DFT results

Al2P4Sr3 [C2/c]
functional: r2SCAN
density: 3.26 g/cm³
energy above competing phases: -48 meV/atom
cohesive energy: 4.09 eV/atom

BeHg2Te4Zn [I-42m]
functional: r²SCAN+rVV10
density: 6.91 g/cm³
energy above competing phases: 27 meV/atom
cohesive energy: 2.42 eV/atom

Na2O [Fm-3m]
functional: r²SCAN+rVV10
density: 2.53 g/cm³
energy above competing phases: -402 meV/atom
cohesive energy: 3.11 eV/atom
observed: density = 2.395 g/cm³, cohesive energy = 3.03 eV per atom (heats of formation)

Zn2Au3TaO6 [C2/m]
functional: r2SCAN
density: 10.62 g/cm³
energy above competing phases: 85 meV/atom
cohesive energy: 4.60 eV/atom

AlB2-type gadolinium diboride
functional: r2SCAN
density: 7.96 g/cm³
energy above competing phases: 64 meV/atom
cohesive energy: 5.99 eV/atom
states at Fermi level: 0.42 per eV per atom
observed: density = 7.96 g/cm³ (AlB2 type, calculated from lattice constants)

monoclinic Cu2S3Si
functional: r2SCAN
density: 3.99 g/cm³
energy above competing phases: 6 meV/atom
cohesive energy: 4.10 eV/atom
observed: density = 3.63 g/cm³ (low-temperature)

In2NiPr [Cmcm]
functional: r2SCAN
density: 8.07 g/cm³
energy above competing phases: -1 meV/atom
states at Fermi level: 0.42 per eV per atom

MoO32Sn11Ti4 [Fmmm]
functional: r²SCANh
density: 6.32 g/cm³